P63mc ZnO(11-20) on P4/nmm SnO(001) was studied in r2SCAN+rVV10, where its work of separation equals 0.759 J/m^2, its smallest cross-interface atomic separation equals 2.74 Å and its interface dipole Δ equals 1.16 eV.
Within r2SCAN+rVV10 with HSE06 band edges, SnO₂(101) on Si₂N₂O(100), lattice match 2 is found to have a barrier height for holes going from SnO₂ to Si₂N₂O of -0.934 eV and a barrier height for electrons going from Si₂N₂O to SnO₂ of -4.73 eV.
Within r²SCAN, GaZnRh₂ [Fm3̄m, No. 225] is found to have a heat of formation of -0.7 eV/atom.
Within r²SCAN, BeNi₃Ta₂ [P6₃/mmc, No. 194] (remark: the magnetic order is undecided) is found to have a maximum atomic magnetic moment μ_max of 0.25 μB, a Js of 0.19 T, an absolute DOS spin polarization at EF of 16 % and an energy by which FM order is favored over the best competing order of 1 meV per magnetic atom.
Within r2SCAN+rVV10, Zr(0001) on ThO₂(111) (fluorite type) (remark: this method failed a lab check: a work of adhesion's change between two substrates) is found to have a work of separation of 1.57 J/m^2, a W_adh (upper limit 2 × metal surface energy) of 1.57 J/m^2 and a Young–Dupré contact angle of 101 °.
the NbRh₃(110)/AlGaN₂(100) [wurtzite (11-20)] contact was studied in r2SCAN+rVV10 with HSE06 band edges (remark: this method failed a lab check: a barrier's change between two metals on one substrate), where its Schottky barrier height for electrons equals 2.09 eV and its Schottky barrier height for holes equals 2.30 eV.
DyCl₃(021) on CdTe(110) was studied in r2SCAN+rVV10, where its work of separation equals 0.112 J/m^2, its smallest cross-interface atomic separation equals 3.29 Å and its interface dipole Δ equals 0.406 eV.
Te(101̄0) on KCl(100) was studied in r2SCAN+rVV10 with HSE06 band edges, where its barrier height for holes going from Te to KCl equals 2.87 eV and its barrier height for electrons going from KCl to Te equals -3.31 eV.
Fm-3m SrO(100) on Fm-3m BaO(100) was studied in r2SCAN+rVV10, where its work of separation equals 0.415 J/m^2, its smallest cross-interface atomic separation equals 2.67 Å and its interface dipole Δ equals 0.149 eV.
V(110) on ZrO2-ended BaZrO₃(001) (cubic perovskite type) was studied in r2SCAN+rVV10 with HSE06 band edges, where its Schottky barrier height for electrons equals 0.776 eV.
Within r²SCAN, Pd2Si on AlAs(110) is found to have an interfacial energy of 1.04 J/m^2.
Within r2SCAN+rVV10, Cu(100) on HfN(100) is found to have a work of separation of 2.44 J/m^2, a smallest cross-interface atomic separation of 2.32 Å and a Φ(Cu) − Φ(HfN) of 2.48 eV.
R-3m YOF(0001) on P21/c LaTaO4(011) was studied in r2SCAN+rVV10 with HSE06 band edges, where its barrier height for holes going from YOF to LaTaO₄ equals 0.00571 eV and its barrier height for electrons going from LaTaO₄ to YOF equals 1.67 eV.
CrO₂(100) on BaAg₅(101̄0) was studied in r2SCAN+rVV10, where its work of separation equals 2.90 J/m^2, its smallest cross-interface atomic separation equals 2.32 Å and its Φ(CrO₂) − Φ(BaAg₅) equals 3.75 eV.
Within r2SCAN+rVV10 with HSE06 band edges, YAlO₃(001) on Y₂O₃(110) is found to have a barrier height for holes going from YAlO₃ to Y₂O₃ of -0.130 eV and a barrier height for electrons going from Y₂O₃ to YAlO₃ of 1.55 eV.
Within r2SCAN+rVV10, InTe(111) on MgAl₂O₄(111) (remark: this method failed a lab check: work of separation) is found to have a work of separation of 1.71 J/m^2.